- hydroxylated α-Al2O3(0001) surface bearing 15.3 bridging OH per nm², reaction O-H* + Sn(tBu)(NMe2)3 → O-Sn(tBu)(NMe2)2* + HNMe2 (first ligand exchange), 1.37 nm² surface cell: r2SCAN+rVV10 (remark: not checked against measurements; other bonds change too) reaction energy with reactants and products at infinite separation -1.17 eV
- aqueous cleavage of the Si-O bond of Si(OH)3-OB(OH)3⁻ (a cluster model of borosilicate glass) by H3PO4 with H3O⁺, explicit solvation by 3 extra waters, 1 molar etchant in preassociated form, associative channel, distinct from the lowest channel identified: PBE0-D3(BJ)/SMD//B3LYP-D4 (remark: this method missed its lab check) largest free energy barrier at 25 °C measured from the reactants or any preceding minimum 61.7 kJ mol⁻¹
- Y2O3 [Ia-3], C-type structure, uniaxial tensile stress along [110]: PBEsol (remark: the same calculation in r2SCAN missed its lab check) ideal tensile strength (first maximum of the true stress) 18.6 GPa
- amorphous 5:1:6 indium-gallium-zinc oxide, In atom (neighbours O at 2.10, 2.15, 2.16, 2.19 and 2.20 Å; nearest metal Zn at 2.99 Å; 2.3 Å from the defect) at an O vacancy with one H 3.5 Å away (charge 0; as H on metal; the missing O was bonded to 3 In; the metals nearest to the vacant site are In at 2.0 Å, In at 2.3 Å, In at 2.5 Å, In at 2.8 Å and Zn at 3.4 Å): r²SCAN (remark: a learned potential made the glass; it may ionize in a larger cell; this form is never the stable one in HSE06) integrated s spin density within the atom's PAW sphere 0.003 electrons, np↑ − np↓ within the atomic PAW sphere 0.004 electrons, d component of the site-projected spin magnetisation (PAW sphere) 0.004 electrons
- amorphous In-Zn oxide (In:Zn = 1:5), Zn atom (bonded to 4 O; to 3 O without the defect; 3.94 Å from the defect) at two interstitial H from a split H2 (charge 0; as one H on metal and a hydroxyl; the metals nearest to either H are Zn at 1.7 Å, Zn at 1.7 Å, Zn at 2.3 Å, Zn at 2.4 Å and Zn at 2.6 Å): r²SCAN (remark: such values missed their lab check; a learned potential made the glass) ⁶⁷Zn C_Q 31.8 MHz, asymmetry ηQ of the quadrupole coupling tensor 0.45
- HfSiO4 [I41/amd], Si on Hf's site next to Ti on Hf's site, charge -1, spin 1/2, about Cs symmetry, nucleus: Ti with 7 O at 1.97 to 2.21 Å, part of the defect and with the most spin: HSE06 (remark: transition-metal guests' couplings missed their lab check; much of the isotropic part may be the PAW potential's error; the orbital term is left out, and may be large) ⁴⁷Ti isotropic hyperfine coupling constant 44.9 MHz
- otherwise H-covered Ge(001)-2×1, reaction SnCl3* + H* → SnCl2* + HCl(g) (elimination from an adsorbed fragment; the group's Cl leaves with the other site's H) at the two atoms of one dimer (Ge-SnCl3 and Ge-H), 2.56 nm² cell: RPBE//r2SCAN+rVV10 (remark: not checked against measurements; the surface rearranged as it relaxed) reaction energy including product desorption, at the best site found 0.58 eV
- α-quartz SiO2, complex formed by nitrogen substituting for oxygen and an interstitial fluorine atom (N_O–F_i), total magnetic moment 1 μB for q = +1 and 0 μB for q = 0: HISS + one-dimensional multiphonon theory with HSE06 coupling (remark: such values missed their lab check badly, and real capture can be far faster) σp(T = 300 K) for direct multiphonon capture of a hole at a defect of charge 0 1.4e-16 cm²
- MoTe2 (2H polytype, P63/mmc) containing 4.1×10²⁰ Br atoms per cm³ on 1.56% of its Te lattice sites, bulk layered host, neutral dopants in periodic supercell geometry, lattice held at undoped r2SCAN+rVV10 values, site sym. 3m, w/o SOC: r2SCAN on r2SCAN+rVV10 geometries (remark: not checked against measurements; another form is close in energy, and other methods may prefer it) EF − EC (rigid-band approximation, undoped host at the same electron concentration) 0.106 eV, density of states at the Fermi energy for a rigid-band model of the pristine host with equal electron density 6.2e+21 per eV per cm³
- OH-terminated Si(111) (one OH per surface Si atom), band of the O-H stretch of OH bonded to Si (3 modes per cell) at the reacting site after the step O-H* + SiMe3(NMe2) → O-SiMe3* + HNMe2, 1.2 nm² supercell: rev-vdW-DF2 (remark: an idealized termination; the product may have lower forms) d_avg of the bonds involved in the stretching mode 0.976 angstrom
- 4H-SiC, complex formed by chlorine substituting for carbon and gallium substituting for silicon (Cl_C–Ga_Si), 4H polytype, charge +1, spin 1/2, on the hexagonal site of C and the hexagonal site of Si, about Cs symmetry, nucleus: Si with 4 C at 1.89 to 1.91 Å and 1 Si at 2.63 Å, 2.63 Å from the atom with the most spin: HSE06 (remark: the isotropic part lacks core polarization) ²⁹Si Fermi contact term 4.52 MHz, anisotropic ²⁹Si hyperfine constant b (A∥ = a + 2b) -1.29 MHz
- o-HfO2 [Pca2_1], complex formed by fluorine substituting for oxygen and lanthanum substituting for hafnium (F_O–La_Hf), charge +1, spin 1/2, on the O site with 3 Hf at a mean 2.10 Å, about C1 symmetry, nucleus: Hf with 7 O at 2.02 to 2.26 Å, 2.1 Å from the atom with the most spin: PBEsol on HSE06 geometries (remark: a lower, rearranged state exists; the electron may be partly the host's own; the isotropic part lacks core polarization) A_iso(¹⁷⁷Hf) -17.2 MHz, ¹⁷⁷Hf dipolar HFC A_dip (A∥ = A_iso + 2A_dip) -0.70 MHz
- SiCl4(ads) → SiCl3(ads) + Cl(ads) on Si-terminated PtSi(011), axes b < a < c, at an Pt precoverage of 10.1 nm⁻², 1.58 nm² surface supercell: harmonic transition-state theory on RPBE//rev-vdW-DF2 (remark: the reactant is unbound in this method, so this means little) base-10 logarithm of the forward reaction rate constant in s⁻¹ at 200 °C 9.2, base-10 logarithm of the forward reaction rate constant in s⁻¹ at 300 °C 9.8, base-10 logarithm of the forward reaction rate constant in s⁻¹ at 400 °C 10.1
- Re2 cluster on Ag(111), most stable structure located, not reacted with the substrate: r2SCAN+rVV10 (remark: this method missed its lab check) island binding energy per atom with respect to well-separated adatoms (> 0 if bound) 1.34 eV, energy cost of splitting off one atom as an isolated adatom 2.67 eV, excess energy per atom relative to the bulk metal 4.41 eV, cluster binding energy per atom with respect to atoms in vacuum (> 0 if bound) 3.55 eV
- saddle point for the gas-phase GeCl3OH + H2O → GeCl2(OH)2 + HCl protonolysis reaction, singlet pathway: ωB97X-D3(BJ) imaginary frequency magnitude 204 cm⁻¹, Hirshfeld group charge Q of the atoms originating from the first reactant -0.19 e
- gaseous WCl5(NiPr2), name: pentachloro(diisopropylamido)tungsten: PBE0-D3(BJ)//ωB97X-D3(BJ) (remark: not checked against measurements) vertical ionization potential 9.16 eV, vertical electron affinity 3.37 eV, EA (adiabatic) 3.57 eV, anion vertical detachment energy 3.70 eV